Crystal & System & Method & C-I distance (breaking bond) [Å] & C-I Mayer bond order (breaking bond) & r_Ir–C (forming bond) [Å] & Mayer bond order of the forming Ir-C bond & r_Ir–I (forming bond) [Å] & Mayer bond order of the forming Ir-I bond \\
\hline
transition state of the gas-phase oxidative addition Ir(C2H4)(acac) + CH3CH2I → Ir(C2H4)(C2H5)(acac)I & singlet path; acac: acetylacetonate & ωB97X-D3(BJ) & 2.36 & 0.74 & 2.58 & 0.29 & 2.59 & 0.66 \\